Computed values

MACE-MPA-0 (machine-learned potential) run on Hf3Ni4Si4Ti (space group P-43m, cubic) finished: formation energy = -0.8 eV per atom
PBEsol run on CaRh2Si2 (space group I4/mmm, tetragonal) finished: formation energy = -1.0 eV per atom